Computed values

Na2GaAlSn4 in P21, (20-1) surface | r2SCAN (remark: perhaps lowered by a distortion) | surface energy: 0.6 J/m2